Computed values

1. YGaH6 [R-3m], -1% biaxial strain in the (0001) plane: r2SCAN (remark: without LO-TO splitting) highest optical phonon frequency at Γ 1644 1/cm